Simulation summary

[hybrid DFT (HSE06)] K2O2 (C2/m): computed least direct gap = 4.25 eV